Computed values

Fr4PoSe (P4/mmm) / r²SCAN+rVV10 / formation energy from the elements -1.11 eV/atom
TiMn2Fe (F-43m) / r2SCAN / local magnetic moment on Ti 0.18 Bohr magnetons / local magnetic moment on Fe 1.34 Bohr magnetons